Computed values

compound; space group; theory; magnetic moment [μB/atom]
LuMgPt₂Bi₂; P4̄m2, no. 115; r²SCAN+rVV10; 0.00
SrZn(CN₂)₂; Ccce, no. 68; r²SCANh; 0.00